Computed values

rev-vdW-DF2 predicts that GaAlB2N4 (space group Pmm2) (remark: doubtful) has a hole effective mass m<sub>h</sub>* harmonically averaged over directions of 1.164 mₑ.
When unstrained SnSe (orthorhombic, Pnma) is measured, the hole mass is 0.15 m_e (density-of-states). LDA predicts that alpha-SnSe (space group Pnma, orthorhombic) (+1.5% uniaxial strain along [010]) (remark: doubtful) has a hole effective mass m<sub>h</sub>* harmonically averaged over directions of 0.226 mₑ.
rSCAN predicts that Zn<sub>2</sub>HfPbO<sub>6</sub> (space group R3, rhombohedral) (remark: doubtful) has a hole effective mass m<sub>h</sub>* harmonically averaged over directions of 3.200 mₑ.
PBEsol predicts that Na2CoGaO4 (space group C2/m) (remark: doubtful) has a hole effective mass m<sub>h</sub>* harmonically averaged over directions of 4.052 mₑ.
PBEsol predicts that Cd<sub>6</sub>Se<sub>5</sub>Te (space group R3, rhombohedral) (+1% uniaxial strain along [0001]) has a hole effective mass m<sub>h</sub>* harmonically averaged over directions of 0.152 mₑ, a ΔE vs. the undeformed cell of 0.501 meV atom⁻¹ and a longitudinal stress in uniaxial tension (+) or compression (−) of 0.603 GPa.
r²SCAN+D4 gives ordered Al<sub>0.75</sub>Ga<sub>0.25</sub>P (space group P-43m, cubic) (+0.8% biaxial strain in the (111) plane) a hole effective mass m<sub>h</sub>* harmonically averaged over directions of 0.330 mₑ.
mBJ gives BiGaO<sub>3</sub> (space group I4/mcm, tetragonal) a hole effective mass m<sub>h</sub>* harmonically averaged over directions of 1.797 mₑ.
PW91 gives BaSrF4 (space group R-3m) (remark: doubtful) a hole effective mass m<sub>h</sub>* harmonically averaged over directions of 4.095 mₑ.